Crystal  Symmetry  Case  Method  Remark  Result
amorphous InGaZnO_x (In/Ga/Zn molar ratio 1/2/1)  -  Ga atom (bonded to 5 O; to 4 O without the defect; 2.34 Å from the defect) at interstitial H (charge -1; as a hydroxyl; nearest metals Ga at 2.3 Å, Ga at 2.4 Å, In at 2.5 Å, Ga at 2.6 Å and In at 2.9 Å)  r²SCAN  such values missed their lab check; a learned potential made the glass; metals trap two of the electrons, and in HSE06 such forms are almost never as stable as charge +1; includes a lasting rearrangement of the glass  ⁷¹Ga quadrupole coupling constant (C_Q) -23.9 MHz; quadrupolar asymmetry 0.25
reaction Co(iPr-amd)2(g) → Co(s) + HiPr-amd(g) + CH3CH(CH3)NCCH2(g) + CH3CN(g) + 1/2 C2H4(g) + H2(g)  -  HiPr-amd: N,N'-diisopropylacetamidine, iPr-amd: N,N'-diisopropylacetamidinate  ωB97M-V with measured sublimation enthalpies  this method missed its lab check  reaction enthalpy at 298 K 2.35 eV
the reaction Rh(EtCp)(cod)* → Rh(cyclo[CCH2CH2CHCHCH2CH2CH])(EtCp)* + H* on Rh(211) precovered with 11.2 H per nm²  -  1.78 nm² cell, cod: 1,5-cyclooctadiene  r2SCAN+rVV10//rev-vdW-DF2  the same calculation in rev-vdW-DF2 missed its lab check on clean surfaces' barriers; the barrier may be too high, as the path starts above the reactants' lowest state; the slab's lower magnetic state isn't used  transition-state energy relative to the gas-phase reactant -2.37 eV; transition-state energy relative to that on the clean surface, both referenced to the gas phase 1.06 eV
Si(100)-(2×1), with one OH and one H on each dimer, and every OH on the same side of the row  -  C atom (in C12H31MoN4; bonded to N and 3 C; one of 2 alike) of reacted Mo(NtBu)2(NMe2)2 (turned into C12H31MoN4 (with H from the slab, on O)), coverage 0.42 per nm²  r2SCAN+rVV10  the surface is metastable, as it has a lower form; other products may be lower  internuclear distance of the carbon-nitrogen bond 1.44 Å; length of the shortest carbon–carbon bond 1.53 Å; largest bonded C–C distance 1.54 Å; vertical position with respect to the top non-H surface atom prior to adsorption 4.6 Å
C-type yttrium sesquioxide  -  substitutional N on the O site next to an interstitial H atom ($\mathrm{N_{O}}$–$\mathrm{H_{i}}$), charge -1, spin 1/2, about C1 symmetry, nucleus: Y with 6 O at 2.24 to 2.39 Å, 3.75 Å from the atom with the most spin  HSE  hardly checked against measurements for such a metal; this charge is never the stable one; the orbital term is left out, and may be large; the isotropic part lacks core polarization  ⁸⁹Y principal hyperfine coupling constant (smallest in magnitude) -23.5 MHz; ⁸⁹Y hyperfine A-tensor eigenvalue of second-largest magnitude -24.7 MHz; largest-magnitude principal value of the ⁸⁹Y hyperfine tensor -33.0 MHz
hexagonal elemental cadmium (Cd)  P6$_3$/mmc  brittle cleavage parallel to the (10$\bar{1}$0) crystallographic plane, interlayer spacing 1.71 Å at the cleavage plane  RPBE on rescaled r2SCAN geometries  not checked against measurements  rigid W$_{sep}$ (both faces together, unrelaxed) 0.702 J/m^2; rigid-block cohesive strength estimated at the separation of maximum traction in r2SCAN 5.21 GPa
intergranular diffusion of W along the Σ13 (510)[001] symmetric tilt grain boundary of bcc Mo  -  -  r²SCAN  this method missed its lab check  Q along [001] (formation + migration) 2.67 eV; Q along [1$\bar{5}$0] (formation + migration) 4.42 eV
SiO$_2$(101) (α-cristobalite) with a surface hydroxyl density of 4.9 nm⁻² in the form of single silanols  -  etch step (*O)SiF3 + HF(g) + HF(g) → *OH + HF(g) + SiF4(g) (HF breaking the last Si-O back bond, with a second HF as the proton's relay; once the site has reacted with 2 HF), simulation cell with a 1.63 nm² cross-section parallel to the surface  HSE06-D3(BJ)//r2SCAN+rVV10  r2SCAN+rVV10 missed its lab check on barriers; a higher saddle may lie on the way; the saddle covers only a later part of the step  E$_a$ from the adsorbed state 1.47 eV; E$_{TS}$ relative to the separated reactants 0.25 eV
hafnon (hafnium(IV) silicate)  -  substitutional N on the O site next to substitutional P on the Si site (NO–PSi), charge +1, spin 1/2, about Cs symmetry, nucleus: O with 1 P at 1.54 Å and 2 Hf at 2.18 to 2.42 Å, 2.42 Å from the atom with the most spin  HSE  -  Fermi contact hyperfine coupling a$_{iso}$ of ¹⁷O 0.40 MHz; axial component of the ¹⁷O hyperfine tensor, (A∥ − A$_{iso}$)/2 -3.57 MHz; ¹⁷O NQCC -5.40 MHz; η$_{EFG}$ 0.14; atomic spin population (Voronoi partitioning) 0.018 electrons; net p-electron spin within the atom's projector augmented-wave sphere 0.017 electrons
non-crystalline In-Ga oxide of metal composition In:Ga = 3:1  -  In atom (with a share of the trapped electrons; neighbours O at 2.15, 2.19, 2.23, 2.25 and 2.51 Å; nearest metal Ga at 2.87 Å; 5.15 Å from the defect) at interstitial H (charge -1; as a hydroxyl; nearest metals In at 2.4 Å, In at 2.6 Å, In at 2.8 Å, In at 2.8 Å and In at 3.5 Å)  r²SCAN  a learned potential made the glass; it may ionize in a larger cell; metals trap two of the electrons, and in HSE06 such forms are almost never as stable as charge +1; includes a lasting rearrangement of the glass  increase in s-electron count within the atomic sphere relative to the same atom without the defect 0.13
monoclinic HfO2  P21/c  F on O's site next to In on Hf's site, charge -1, spin 1/2, on the O site with 3 Hf at a mean 2.08 Å, about C1 symmetry, nucleus: In with 6 O at 2.16 to 2.41 Å and 1 F at 2.28 Å, part of the defect and with the most spin  PBEsol on HSE06 geometries  this charge is never the stable one; the sign means little, as η is near 1  C$_Q$(¹¹⁵In) -93.5 MHz
zinc-blende carborundum  -  substitutional Pt on the Si site (PtSi), N↑ − N↓ equivalent to 2 μB at q = 0 and 3 μB at q = -1  DD-r2SCAN  the spin is unsure; such values missed their lab check  emission FWHM at 0 K for electron capture in charge state 0 0.36 eV